Relaxed structures from a DFT study of interstitial H at the threading edge (a-type) dislocation in GaN (P63mc)

They can include metastable forms and reference structures, such as a clean host or a free molecule. Learned potentials proposed many of the starting structures, and made any amorphous part.

The defect in the dipole's cell (Ga340HN340, charge -1), relaxed in r2SCAN:
681
Lattice="27.1075 0 -0.0001 1.6682 27.6389 -0.0003 0 0 10.3674" pbc="T T T"
Ga 19.441 0.149 0.002
Ga 22.791 0.166 0
Ga 16.062 0.312 0.004
Ga 26.217 0.366 0.002
Ga 12.659 0.536 0.003
Ga 2.522 0.558 0.002
Ga 5.916 0.712 0.003
Ga 9.274 0.707 0.003
Ga 17.82 2.933 0
Ga 21.126 2.881 0
Ga 24.444 2.938 -0.001
Ga 0.718 3.101 0
Ga 14.467 3.092 0
Ga 4.139 3.302 0.001
Ga 11.06 3.309 0
Ga 7.603 3.475 0.002
Ga 24.287 8.413 -0.001
Ga 27.395 8.529 0
Ga 14.952 8.574 -0.001
Ga 3.324 8.736 0
Ga 4.563 17.339 0
Ga 7.64 17.408 0
Ga 10.719 17.373 0
Ga 2.959 20.057 0
Ga 12.313 20.11 0
Ga 6.071 20.155 0.001
Ga 9.199 20.172 0.001
Ga 20.636 22.139 0.026
Ga 14.051 22.804 -0.001
Ga 4.394 22.854 -0.001
Ga 7.618 22.918 0.001
Ga 10.836 22.901 0
Ga 22.768 24.969 0.007
Ga 19.327 25.128 0.008
Ga 26.295 25.269 0.001
Ga 15.904 25.41 0
Ga 2.594 25.466 0.001
Ga 5.942 25.604 0.001
Ga 9.25 25.646 0.001
Ga 12.556 25.579 0
N 18.035 8.448 1.948
N 21.158 8.388 1.948
N 24.289 8.417 1.948
N 27.399 8.538 1.947
N 14.945 8.589 1.947
N 3.33 8.755 1.939
N 11.929 8.803 1.937
N 6.155 9.161 1.892
N 9.113 9.193 1.888
N 19.642 11.205 1.938
N 22.702 11.179 1.938
N 16.611 11.343 1.94
N 25.751 11.273 1.939
N 1.649 11.477 1.939
N 13.62 11.548 1.938
N 4.582 11.787 1.925
N 10.687 11.826 1.923
N 7.631 11.928 1.919
N 21.181 13.957 1.925
N 24.204 14.001 1.927
N 18.176 14.089 1.929
N 27.194 14.204 1.935
N 15.197 14.307 1.937
N 3.053 14.473 1.935
N 12.221 14.527 1.934
N 6.094 14.632 1.933
N 9.176 14.648 1.933
N 22.687 16.708 1.901
N 19.717 16.805 1.909
N 25.655 16.913 1.926
N 16.76 17.066 1.933
N 1.515 17.186 1.937
N 13.766 17.26 1.938
N 4.555 17.353 1.94
N 7.637 17.418 1.941
N 10.721 17.385 1.94
N 21.253 19.479 1.859
N 24.084 19.583 1.9
N 18.386 19.811 1.922
N 27.014 19.895 1.932
N 15.376 19.991 1.937
N 2.963 20.065 1.942
N 12.308 20.118 1.945
N 6.07 20.159 1.946
N 9.196 20.176 1.946
N 25.045 22.513 1.936
N 28.279 22.71 1.947
N 19.446 0.137 1.972
N 22.795 0.144 1.971
N 16.051 0.304 1.969
N 26.219 0.332 1.965
N 2.522 0.525 1.965
N 12.654 0.511 1.968
N 5.914 0.692 1.971
N 9.269 0.689 1.972
N 17.821 2.918 1.966
N 21.128 2.868 1.964
N 24.445 2.916 1.964
N 0.72 3.071 1.964
N 14.462 3.073 1.966
N 4.139 3.269 1.969
N 11.056 3.28 1.97
N 7.6 3.467 1.983
N 19.518 5.627 1.958
N 22.765 5.619 1.958
N 16.259 5.715 1.961
N 26.038 5.692 1.96
N 2.261 5.853 1.964
N 12.946 5.883 1.964
N 5.682 6.125 1.975
N 9.533 6.16 1.975
N 20.538 22.359 1.965
N 17.27 22.629 1.954
N 4.395 22.844 1.952
N 14.047 22.798 1.954
N 7.617 22.91 1.954
N 10.833 22.894 1.955
N 22.795 24.959 1.985
N 19.288 25.169 1.972
N 26.305 25.235 1.966
N 2.597 25.436 1.96
N 15.888 25.392 1.963
N 5.941 25.583 1.962
N 9.246 25.63 1.963
N 12.549 25.563 1.963
H 21.233 20.452 2.197
Ga 19.73 18.618 2.538
Ga 18.864 21.628 2.541
Ga 19.465 1.991 2.593
Ga 22.787 2 2.592
Ga 16.109 2.14 2.594
Ga 26.167 2.165 2.594
Ga 12.719 2.347 2.597
Ga 2.468 2.358 2.597
Ga 5.899 2.545 2.601
Ga 9.301 2.544 2.6
Ga 21.138 4.712 2.592
Ga 17.869 4.762 2.592
Ga 24.413 4.759 2.592
Ga 0.631 4.902 2.594
Ga 14.562 4.908 2.593
Ga 4.026 5.099 2.6
Ga 11.179 5.115 2.599
Ga 7.597 5.326 2.637
Ga 19.577 7.469 2.593
Ga 22.732 7.46 2.593
Ga 25.884 7.53 2.594
Ga 16.441 7.555 2.593
Ga 1.898 7.673 2.596
Ga 13.345 7.704 2.595
Ga 4.927 7.884 2.596
Ga 10.339 7.915 2.594
Ga 21.164 10.225 2.59
Ga 18.087 10.287 2.591
Ga 24.252 10.253 2.591
Ga 15.049 10.432 2.591
Ga 27.316 10.376 2.593
Ga 3.22 10.592 2.591
Ga 12.056 10.643 2.588
Ga 6.139 10.952 2.59
Ga 9.138 10.977 2.588
Ga 19.644 13.035 2.584
Ga 22.702 13.005 2.585
Ga 25.751 13.103 2.587
Ga 16.626 13.183 2.586
Ga 1.647 13.315 2.589
Ga 13.643 13.393 2.587
Ga 4.614 13.598 2.592
Ga 10.671 13.636 2.591
Ga 7.64 13.724 2.591
Ga 21.175 15.77 2.574
Ga 24.218 15.816 2.575
Ga 18.171 15.922 2.571
Ga 27.213 16.036 2.587
Ga 15.208 16.154 2.584
Ga 3.079 16.299 2.59
Ga 6.112 16.449 2.592
Ga 12.214 16.354 2.59
Ga 9.174 16.465 2.592
Ga 22.675 18.489 2.553
Ga 25.641 18.725 2.584
Ga 16.831 18.918 2.579
Ga 1.484 19.02 2.588
Ga 13.814 19.096 2.588
Ga 4.54 19.18 2.591
Ga 7.639 19.245 2.592
Ga 10.741 19.214 2.591
Ga 26.759 21.712 2.587
Ga 15.621 21.815 2.578
Ga 2.822 21.89 2.588
Ga 12.419 21.948 2.588
Ga 6.023 21.989 2.59
Ga 9.223 22.008 2.59
Ga 20.938 24.099 2.569
Ga 24.628 24.305 2.593
Ga 17.531 24.44 2.58
Ga 28.06 24.526 2.589
Ga 14.181 24.626 2.588
Ga 4.303 24.673 2.59
Ga 7.605 24.745 2.591
Ga 10.884 24.729 2.591
Ga 22.776 26.846 2.59
Ga 19.378 26.996 2.585
Ga 26.216 27.065 2.592
Ga 15.977 27.219 2.593
Ga 2.526 27.264 2.593
Ga 5.917 27.422 2.594
Ga 12.598 27.402 2.593
Ga 9.26 27.474 2.594
Ga 7.643 8.445 2.718
Ga 23.853 21.267 2.697
N 16.449 7.549 4.539
N 19.58 7.468 4.541
N 22.732 7.461 4.541
N 25.88 7.529 4.539
N 1.883 7.665 4.534
N 13.365 7.692 4.534
N 4.896 7.86 4.525
N 10.377 7.887 4.522
N 7.647 8.154 4.511
N 21.165 10.213 4.533
N 24.258 10.241 4.533
N 18.082 10.271 4.533
N 15.042 10.411 4.533
N 27.326 10.358 4.533
N 3.232 10.573 4.529
N 12.048 10.621 4.528
N 6.156 10.909 4.507
N 9.126 10.936 4.505
N 19.635 13.013 4.523
N 22.709 12.986 4.523
N 25.772 13.079 4.526
N 16.609 13.156 4.526
N 1.669 13.292 4.529
N 13.625 13.367 4.53
N 4.633 13.573 4.523
N 10.656 13.611 4.522
N 7.642 13.702 4.519
N 21.174 15.741 4.507
N 24.246 15.784 4.508
N 18.149 15.889 4.51
N 27.232 16.014 4.525
N 15.191 16.125 4.527
N 3.096 16.278 4.529
N 12.2 16.332 4.53
N 6.119 16.433 4.529
N 9.169 16.449 4.529
N 22.705 18.44 4.465
N 19.729 18.585 4.469
N 25.631 18.714 4.512
N 16.83 18.885 4.523
N 1.484 19.003 4.531
N 13.81 19.077 4.534
N 4.542 19.17 4.536
N 7.638 19.236 4.537
N 10.738 19.203 4.537
N 23.58 21.332 4.519
N 18.847 21.591 4.524
N 26.707 21.71 4.542
N 15.623 21.808 4.541
N 2.81 21.892 4.545
N 12.42 21.947 4.545
N 6.019 21.992 4.545
N 9.221 22.01 4.546
N 19.465 2.023 4.559
N 22.793 2.03 4.558
N 16.106 2.176 4.557
N 26.17 2.199 4.555
N 2.469 2.392 4.559
N 12.716 2.379 4.561
N 5.9 2.568 4.569
N 9.297 2.567 4.57
N 21.14 4.728 4.551
N 17.871 4.78 4.552
N 24.415 4.778 4.551
N 0.628 4.926 4.552
N 14.567 4.929 4.553
N 4.023 5.127 4.562
N 11.183 5.14 4.562
N 7.598 5.337 4.595
N 20.972 24.231 4.553
N 24.626 24.329 4.561
N 17.533 24.47 4.555
N 28.054 24.545 4.553
N 14.18 24.644 4.553
N 4.301 24.691 4.552
N 10.883 24.743 4.553
N 7.604 24.759 4.553
N 22.784 26.891 4.568
N 19.375 27.055 4.557
N 26.22 27.101 4.558
N 2.528 27.296 4.556
N 15.973 27.254 4.559
N 5.918 27.448 4.559
N 12.594 27.427 4.56
N 9.259 27.495 4.56
Ga 19.442 0.165 5.187
Ga 22.794 0.173 5.184
Ga 16.05 0.335 5.19
Ga 26.215 0.364 5.186
Ga 12.658 0.536 5.187
Ga 2.521 0.556 5.186
Ga 5.916 0.711 5.186
Ga 9.273 0.706 5.186
Ga 17.819 2.938 5.184
Ga 21.127 2.885 5.183
Ga 24.446 2.939 5.183
Ga 0.718 3.1 5.184
Ga 14.464 3.098 5.184
Ga 4.139 3.301 5.184
Ga 11.059 3.309 5.184
Ga 7.602 3.475 5.186
Ga 19.52 5.634 5.181
Ga 22.764 5.628 5.181
Ga 16.264 5.723 5.179
Ga 26.033 5.704 5.18
Ga 2.254 5.865 5.176
Ga 12.955 5.892 5.175
Ga 5.685 6.149 5.173
Ga 9.532 6.187 5.171
Ga 18.036 8.44 5.182
Ga 21.157 8.384 5.182
Ga 24.288 8.412 5.183
Ga 27.396 8.527 5.184
Ga 14.951 8.574 5.183
Ga 3.324 8.736 5.183
Ga 11.94 8.781 5.181
Ga 6.19 9.106 5.163
Ga 9.087 9.137 5.16
Ga 19.637 11.193 5.181
Ga 22.703 11.168 5.182
Ga 16.603 11.325 5.181
Ga 25.76 11.256 5.183
Ga 1.66 11.458 5.181
Ga 13.613 11.527 5.179
Ga 4.604 11.76 5.178
Ga 10.671 11.799 5.177
Ga 7.635 11.904 5.176
Ga 21.177 13.939 5.178
Ga 24.217 13.979 5.18
Ga 18.162 14.07 5.178
Ga 27.211 14.185 5.179
Ga 15.185 14.286 5.178
Ga 3.073 14.452 5.181
Ga 12.208 14.506 5.181
Ga 6.105 14.617 5.181
Ga 9.173 14.633 5.181
Ga 22.703 16.662 5.18
Ga 19.697 16.768 5.176
Ga 25.663 16.9 5.175
Ga 16.753 17.047 5.175
Ga 1.527 17.167 5.181
Ga 13.761 17.242 5.182
Ga 4.563 17.34 5.184
Ga 7.64 17.408 5.184
Ga 10.719 17.373 5.184
Ga 24.047 19.599 5.157
Ga 18.414 19.783 5.182
Ga 26.996 19.88 5.18
Ga 15.397 19.974 5.184
Ga 2.955 20.056 5.184
Ga 12.318 20.109 5.185
Ga 6.07 20.155 5.185
Ga 9.2 20.172 5.185
Ga 24.947 22.494 5.164
Ga 17.292 22.632 5.188
Ga 28.246 22.712 5.177
Ga 14.067 22.801 5.183
Ga 4.385 22.852 5.183
Ga 7.617 22.917 5.184
Ga 10.841 22.899 5.184
Ga 22.779 25.005 5.198
Ga 19.285 25.225 5.205
Ga 26.289 25.263 5.186
Ga 15.9 25.411 5.187
Ga 2.589 25.462 5.185
Ga 5.94 25.602 5.185
Ga 9.25 25.645 5.185
Ga 12.557 25.577 5.185
Ga 21.255 19.236 5.311
Ga 20.371 22.545 5.289
N 26.218 0.331 7.149
N 2.521 0.524 7.149
N 17.821 2.92 7.149
N 21.128 2.869 7.148
N 24.445 2.916 7.148
N 0.72 3.07 7.148
N 14.46 3.075 7.15
N 19.518 5.628 7.142
N 22.765 5.619 7.142
N 16.258 5.715 7.144
N 26.038 5.691 7.144
N 2.261 5.852 7.148
N 12.945 5.884 7.148
N 18.035 8.448 7.132
N 21.158 8.388 7.132
N 24.289 8.417 7.132
N 27.4 8.538 7.131
N 14.945 8.589 7.131
N 3.33 8.755 7.123
N 11.929 8.804 7.121
N 6.155 9.161 7.075
N 9.113 9.193 7.071
N 19.642 11.206 7.122
N 22.702 11.179 7.122
N 16.61 11.342 7.124
N 25.753 11.271 7.123
N 1.649 11.476 7.122
N 13.619 11.547 7.122
N 4.582 11.787 7.109
N 10.687 11.826 7.107
N 7.631 11.928 7.103
N 21.181 13.957 7.109
N 24.208 13.998 7.113
N 18.174 14.09 7.115
N 27.196 14.202 7.118
N 15.196 14.306 7.12
N 3.054 14.472 7.119
N 12.221 14.527 7.118
N 6.095 14.632 7.117
N 9.176 14.648 7.117
N 22.698 16.7 7.096
N 19.711 16.809 7.098
N 25.659 16.906 7.107
N 16.758 17.062 7.114
N 1.517 17.186 7.121
N 13.765 17.259 7.122
N 4.556 17.353 7.123
N 7.637 17.418 7.124
N 10.721 17.385 7.124
N 21.266 19.522 7.088
N 24.093 19.562 7.067
N 18.383 19.803 7.101
N 27.014 19.892 7.119
N 15.378 19.989 7.122
N 2.963 20.065 7.125
N 12.309 20.117 7.128
N 6.07 20.158 7.129
N 9.196 20.176 7.13
N 20.458 22.446 7.109
N 25.023 22.503 7.108
N 17.271 22.624 7.129
N 28.271 22.707 7.128
N 4.392 22.843 7.135
N 14.048 22.797 7.134
N 7.616 22.91 7.137
N 10.833 22.894 7.137
N 26.302 25.231 7.149
N 2.596 25.435 7.143
N 15.888 25.392 7.146
N 5.94 25.583 7.145
N 9.246 25.63 7.147
N 12.549 25.562 7.146
N 19.445 0.141 7.156
N 22.795 0.146 7.155
N 16.048 0.312 7.154
N 12.653 0.511 7.151
N 5.914 0.691 7.154
N 9.269 0.689 7.155
N 4.139 3.269 7.153
N 11.055 3.281 7.154
N 7.6 3.467 7.167
N 5.682 6.124 7.159
N 9.532 6.16 7.159
N 22.796 24.964 7.171
N 19.281 25.194 7.165
Ga 19.466 1.993 7.778
Ga 22.787 2.001 7.777
Ga 16.107 2.144 7.781
Ga 26.167 2.164 7.778
Ga 12.718 2.347 7.781
Ga 2.468 2.357 7.781
Ga 5.899 2.544 7.784
Ga 9.3 2.544 7.784
Ga 21.138 4.713 7.777
Ga 17.869 4.763 7.777
Ga 24.414 4.759 7.776
Ga 0.631 4.902 7.778
Ga 14.562 4.909 7.778
Ga 4.026 5.099 7.784
Ga 11.179 5.115 7.782
Ga 7.597 5.326 7.821
Ga 19.577 7.47 7.777
Ga 22.732 7.46 7.777
Ga 25.885 7.53 7.778
Ga 16.441 7.555 7.777
Ga 1.899 7.673 7.78
Ga 13.345 7.705 7.778
Ga 4.927 7.883 7.78
Ga 10.339 7.915 7.778
Ga 21.164 10.225 7.775
Ga 18.087 10.288 7.775
Ga 24.252 10.253 7.776
Ga 15.049 10.432 7.775
Ga 27.317 10.375 7.777
Ga 3.22 10.592 7.774
Ga 12.056 10.643 7.772
Ga 6.139 10.952 7.774
Ga 9.138 10.977 7.772
Ga 19.644 13.037 7.77
Ga 22.702 13.007 7.77
Ga 25.753 13.101 7.773
Ga 16.626 13.183 7.771
Ga 1.649 13.314 7.772
Ga 13.643 13.392 7.771
Ga 4.614 13.598 7.775
Ga 10.671 13.636 7.775
Ga 7.64 13.724 7.775
Ga 21.173 15.776 7.761
Ga 24.222 15.814 7.773
Ga 18.172 15.926 7.769
Ga 27.215 16.033 7.77
Ga 15.207 16.152 7.769
Ga 3.08 16.299 7.775
Ga 6.112 16.449 7.776
Ga 12.214 16.354 7.775
Ga 9.174 16.465 7.776
Ga 22.661 18.507 7.772
Ga 19.761 18.655 7.771
Ga 25.639 18.718 7.771
Ga 16.834 18.911 7.768
Ga 1.484 19.02 7.774
Ga 13.814 19.096 7.774
Ga 4.54 19.18 7.775
Ga 7.639 19.245 7.776
Ga 10.741 19.214 7.775
Ga 18.858 21.599 7.775
Ga 26.746 21.71 7.77
Ga 15.621 21.815 7.769
Ga 2.818 21.89 7.77
Ga 12.419 21.948 7.771
Ga 6.022 21.989 7.773
Ga 9.222 22.008 7.773
Ga 20.949 24.129 7.815
Ga 24.628 24.294 7.782
Ga 17.531 24.435 7.772
Ga 28.059 24.523 7.772
Ga 14.181 24.625 7.773
Ga 4.303 24.672 7.773
Ga 7.604 24.744 7.774
Ga 10.884 24.729 7.774
Ga 22.777 26.852 7.78
Ga 19.374 27.009 7.79
Ga 26.216 27.062 7.776
Ga 15.976 27.219 7.778
Ga 2.526 27.263 7.776
Ga 5.917 27.422 7.777
Ga 12.598 27.402 7.777
Ga 9.26 27.474 7.778
Ga 7.643 8.445 7.902
Ga 23.832 21.238 7.871
N 19.464 2.014 9.744
N 22.792 2.026 9.743
N 16.11 2.163 9.744
N 26.171 2.201 9.739
N 2.47 2.393 9.743
N 12.717 2.379 9.745
N 21.139 4.726 9.735
N 17.871 4.776 9.736
N 24.414 4.777 9.735
N 0.627 4.927 9.736
N 14.569 4.925 9.737
N 4.023 5.128 9.745
N 11.184 5.14 9.746
N 16.45 7.548 9.723
N 19.58 7.468 9.725
N 22.731 7.461 9.725
N 25.879 7.53 9.723
N 1.882 7.667 9.718
N 13.366 7.691 9.717
N 4.896 7.86 9.708
N 10.377 7.887 9.706
N 7.647 8.154 9.695
N 21.165 10.214 9.717
N 24.257 10.243 9.717
N 18.083 10.272 9.717
N 15.044 10.411 9.717
N 27.323 10.361 9.717
N 3.231 10.572 9.713
N 12.048 10.62 9.712
N 6.156 10.909 9.691
N 9.126 10.936 9.688
N 19.638 13.016 9.708
N 22.707 12.991 9.708
N 25.763 13.088 9.712
N 16.614 13.159 9.712
N 1.668 13.291 9.713
N 13.626 13.365 9.714
N 4.632 13.573 9.707
N 10.656 13.61 9.706
N 7.642 13.702 9.703
N 21.172 15.751 9.689
N 24.221 15.81 9.703
N 18.164 15.899 9.704
N 27.231 16.011 9.709
N 15.191 16.121 9.712
N 3.095 16.277 9.713
N 12.199 16.331 9.714
N 6.119 16.432 9.713
N 9.169 16.448 9.713
N 22.647 18.517 9.68
N 19.752 18.614 9.684
N 25.64 18.705 9.7
N 16.81 18.874 9.708
N 1.49 19.001 9.716
N 13.801 19.075 9.718
N 4.544 19.169 9.719
N 7.638 19.235 9.721
N 10.734 19.202 9.72
N 23.731 21.328 9.688
N 18.731 21.595 9.712
N 26.758 21.716 9.724
N 15.586 21.813 9.727
N 2.827 21.892 9.726
N 12.407 21.948 9.728
N 6.024 21.992 9.728
N 9.218 22.01 9.729
N 24.644 24.332 9.747
N 17.525 24.471 9.739
N 28.063 24.55 9.737
N 14.176 24.648 9.737
N 4.304 24.693 9.736
N 10.881 24.745 9.737
N 7.604 24.76 9.736
N 26.223 27.105 9.74
N 2.53 27.3 9.739
N 15.973 27.254 9.742
N 5.919 27.449 9.742
N 12.593 27.429 9.743
N 9.259 27.496 9.743
N 5.9 2.569 9.753
N 9.298 2.568 9.754
N 7.599 5.337 9.779
N 20.997 24.125 9.774
N 22.784 26.876 9.755
N 19.386 27.012 9.755
Ga 21.25 19.769 10.238
Ga 6.19 9.106 10.347
Ga 9.087 9.137 10.344
Ga 22.666 16.742 10.343
Ga 19.722 16.831 10.34
Ga 24.054 19.595 10.34
Ga 18.401 19.788 10.343
Ga 25.015 22.503 10.345
Ga 19.52 5.633 10.365
Ga 22.763 5.627 10.365
Ga 16.265 5.721 10.363
Ga 26.032 5.704 10.363
Ga 2.253 5.866 10.36
Ga 12.957 5.89 10.359
Ga 5.685 6.149 10.356
Ga 9.533 6.187 10.355
Ga 18.037 8.44 10.366
Ga 21.157 8.384 10.366
Ga 11.941 8.78 10.365
Ga 19.639 11.197 10.364
Ga 22.703 11.172 10.364
Ga 16.605 11.327 10.364
Ga 25.756 11.262 10.366
Ga 1.659 11.458 10.365
Ga 13.614 11.526 10.363
Ga 4.604 11.76 10.361
Ga 10.671 11.799 10.36
Ga 7.635 11.904 10.359
Ga 21.177 13.955 10.358
Ga 24.206 13.999 10.361
Ga 18.169 14.081 10.358
Ga 27.209 14.185 10.364
Ga 15.186 14.285 10.361
Ga 3.072 14.451 10.365
Ga 12.209 14.505 10.364
Ga 6.105 14.616 10.365
Ga 9.173 14.633 10.365
Ga 25.66 16.898 10.358
Ga 16.757 17.045 10.357
Ga 1.526 17.166 10.364
Ga 13.762 17.241 10.364
Ga 27.001 19.882 10.356
Ga 15.389 19.978 10.362
Ga 17.279 22.632 10.361
Ga 28.274 22.717 10.36
